{"compound": "diamond (C)", "system": "B_C–Mg_C complex, charge +1, spin 1, about C3v symmetry, nucleus: Mg with 1 B at 1.87 Å and 11 C at 1.92 to 2.57 Å, part of the defect, 1.92 Å from the atom with the most spin", "method": "r²SCAN on HSE06 geometries", "remark": "the isotropic part lacks core polarization", "isotropic hyperfine constant a(²⁵Mg) [MHz]": 13.9, "axial component b of the ²⁵Mg hyperfine tensor (A∥ = A_iso + 2b) [MHz]": 2.26}